{"formula": "Hg4ZnSeTe4", "sg": "I-4m2", "case": "+2% biaxial strain in the (001) plane", "xc": "PBEsol", "mean atomic volume [Å³ per atom]": 32.4}
{"formula": "ZnAt2", "sg": "I-42d, tetragonal", "xc": "r2SCAN", "reciprocal of the direction-averaged inverse hole effective mass [m₀]": 0.518, "Voigt–Reuss–Hill shear modulus [GPa]": 6.11, "Hill Young's modulus E_H [GPa]": 15.02, "elastic constant C11 [GPa]": 14.98, "elastic constant C12 [GPa]": 2.18}
{"formula": "La3Ni2N6", "sg": "I4/mmm, tetragonal", "xc": "LDA", "remark": "not the ground state; doubtful", "mean density of states in a window of roughly ±0.4 eV centred on E_F [states/eV per atom]": 0.936}
{"formula": "wurtzite-kesterite Ag2ZnSiS4", "case": "under uniaxial strain of -1.5% in the [010] direction", "xc": "PET-OMAD-S (machine-learned potential)", "E_strain [meV/atom]": 0.745, "uniaxial stress (+ tensile, − compressive) [GPa]": -0.773}
{"formula": "Pb2FeH6", "sg": "Fm-3m, cubic", "xc": "SCAN", "enthalpy of formation [eV/atom]": 0.22}
{"formula": "K6Fe2O5", "sg": "Cm", "case": "+1.6% uniaxial strain along [001]", "xc": "PBEsol", "highest spin moment of any atom [μB]": 3.184, "E_strain [meV/atom]": 0.418, "uniaxial stress (+ tensile, − compressive) [GPa]": 0.501}
{"formula": "carbon disulfide", "sg": "Cmce, orthorhombic", "case": "-2.4% (001) biaxial strain", "xc": "r²SCAN+rVV10", "strong-absorption onset (α = 10 μm⁻¹) [eV]": 3.349, "R at 589 nm [%]": 17.71, "refractive index n (λ = 589 nm)": 2.453, "optical constant k at λ = 589 nm": 0.000, "refractive index n (λ = 193 nm)": 1.248, "optical constant k at λ = 193 nm": 0.066}
{"formula": "TaNbB4", "sg": "Cmmm, orthorhombic", "xc": "N12", "remark": "doubtful: it includes the strain energy of another functional's geometry", "relative energy E_rel (reference: P6/mmm ordering) [meV/atom]": -0.631}
{"formula": "CrCl3", "sg": "Pm-3m", "xc": "LDA+SOC", "mean density of states in a window of roughly ±0.2 eV centred on E_F [states/eV per atom]": 1.495, "highest spin moment of any atom [μB]": 3.814, "magnitude of the largest atomic orbital magnetic moment [μB]": 0.067, "measured": "CrCl3 (hexagonal): ordered moment 2.7 μB (for Cr, neutron diffraction)"}
{"formula": "Tl2O2ClBr", "sg": "Pmm2, orthorhombic", "xc": "r²SCAN+D3(BJ)", "enthalpy of formation [eV/atom]": -0.86}
{"formula": "Sc4Ge2N", "sg": "I4/mmm, tetragonal", "xc": "PET-OMat-S (machine-learned potential)", "elastic constant C44 [GPa]": 42.75, "Poisson's ratio (Voigt–Reuss–Hill average)": 0.248, "speed of sound (longitudinal, polycrystalline) [km s⁻¹]": 6.279, "transverse elastic wave velocity in the polycrystal [km s⁻¹]": 3.634, "elastic Debye temperature θ_D [K]": 453.7}
{"formula": "Ti2Hf2O7", "sg": "C2/m, monoclinic", "xc": "LDA", "remark": "doubtful: it includes the strain energy of another functional's geometry", "enthalpy of formation [eV/atom]": -3.24}
{"formula": "La3V2O7", "sg": "I4/mmm, tetragonal", "xc": "r2SCAN", "remark": "not the ground state", "density [g/cm³]": 6.722, "average nearest-neighbor distance [Å]": 2.122, "cell parameter a [Å]": 3.911, "lattice constant c [Å]": 20.37, "average nearest-neighbor distance at the 6-coordinate V site [Å]": 1.994}
{"formula": "Pb2Zn3S5", "sg": "R3m, rhombohedral", "case": "P = 3 GPa", "xc": "r2SCAN", "calculated electronic band gap [eV]": 0.74}
{"formula": "Co3InSn2", "sg": "P4mm, tetragonal", "xc": "LDA", "calculated electronic band gap [eV]": 0.00}
{"formula": "10H-zinc sulfide", "xc": "r2SCAN", "m_e* [m₀]": 0.20, "measured": "ZnS (phase not stated): electron mass 0.28 m_e (300 K)"}